r2SCAN + transition-state theory run on an O vacancy in amorphous In-Ga-Zn oxide (In:Ga:Zn = 1:1:2), 162-atom sample no. 4 (remark: a learned potential made the glass; not checked against measurements; corrected for the glass's own relaxation) finished: log10 of the defect's diffusivity in cm²/s (charge +2, at 100 °C) = -18.3, log10 of the defect's diffusivity in cm²/s (charge +2, at 200 °C) = -14.6, log10 of the defect's diffusivity in cm²/s (charge +2, at 300 °C) = -12.3, log10 of the defect's diffusivity in cm²/s (charge +2, at 400 °C) = -10.8